Simulation summary

Calculations on the aluminum-tungsten pair (Al_Hf–W_Hf) in monoclinic hafnium dioxide in P2_1/c (defect charge of +1) with r2SCAN yield a Bader charge of one O atom 1.0 Å from the defect center of -1.24 e, a Bader charge of one O atom 1.7 Å from the defect center of -1.17 e, a Bader charge of one O atom 2.3 Å from the defect center of -1.43 e, a Bader charge of one O atom 2.5 Å from the defect center of -1.16 e, a Bader charge of one O atom 2.6 Å from the defect center of -1.43 e and an O QTAIM charge (single atom, 2.9 Å from the defect centre, lower-valued of 2 site types there) of -1.39 e.
With r²SCAN+rVV10, we obtain for a surface O atom (bonded to Si, and to Al of the adsorbate; 0.4 Å below the adsorbate-free surface's top heavy atom) beside the adsorbed product of the step O-H* + (O)2AlMe* → (O)3Al* + CH4 (earlier: AlMe3 monomer binds at O-H and loses Me as CH4, then the grafted group loses Me as CH4 to another O-H) on am-SiO2 with a surface OH concentration of 4.1 per nm² (surface coverage 0.69 nm⁻²) (remark: one small patch, and a learned potential made the glass; the surface is metastable, as it has a lower form; the product may have lower forms) an O–Si bond length of 1.60 Å and an O–Al(ads) bond length of 1.68 Å.
With r²SCAN+rVV10, we obtain for XeF2(ads) on clean Al(111) (coverage 0.91 per nm², reacted: split into Xe (unbound) and 2 × F (on Al), 2 Xe-F bonds opened) (remark: this method missed its lab check) a ΔE_ads, reactive, from the gas phase (exothermic < 0) of -7.21 eV.
With rev-vdW-DF2, we obtain for CH3O adsorbed on Ru(0001) precovered with 1.9 (Cp) per nm² (1.59 nm² cell) (remark: this method missed its lab check on clean surfaces; the clean surface's cell may differ in width) a shift in adsorption energy vs. the clean surface (positive if weaker) of 0.13 eV.
With r²SCAN+rVV10//rev-vdW-DF2, we obtain for *SiH4 + *Br → *SiH3 + *HBr on tetragonal MoSi2(112), Si-terminated, with 6.5 Br/nm² preadsorbed (lateral cell area: 1.24 nm²) (remark: not checked against measurements; the surface itself rearranges; the layer rearranges into a higher form than its reference, and a lower one may exist; the layer has a lower arrangement that the search missed) a ΔE of reaction with adsorbates at infinite separation of 1.02 eV.
With r²SCAN on HSE06 geometries, we obtain for the gallium-lithium pair (Ga_Mg–Li_Mg) in B1 magnesium monoxide (charge -1, spin 1/2, about C2v symmetry, nucleus: O with 1 Ga at 2.03 Å, 4 Mg at 2.07 to 2.10 Å and 1 Li at 2.21 Å, 2.03 Å from the atom with the most spin, mean of 2 alike) (remark: this charge is never the stable one) a ¹⁷O CQ of -2.22 MHz and a Voronoi atomic spin population ρ of 0.065 electrons.
Calculations on the band of the symmetric Al-C stretch of CH3 bonded to Al (mixed with the rock of CH3 bonded to Al; one mode per cell) at the reacting site after the step O-H* + AlMe3 → O-AlMe2* + CH4 on amorphous InGaZnO4 surface model (OH coverage = 6.9 nm⁻²) (A_cell = 1.2 nm²) with PBEsol (remark: not checked against measurements; one small patch, and a learned potential made the glass; the product may have lower forms) yield an out-of-plane IR intensity per cell of 0.1 km/mol.
Calculations on the (110) face of strontium monoxide (SrO) in Fm-3m (step-cut slab, t = 16.4 Å, 2D cell 5.16 × 7.30 Å, Sr atom nearest the vacuum) with r2SCAN yield a net Bader charge of 1.54 e and a shortest Sr-O interatomic distance of 2.407 Å.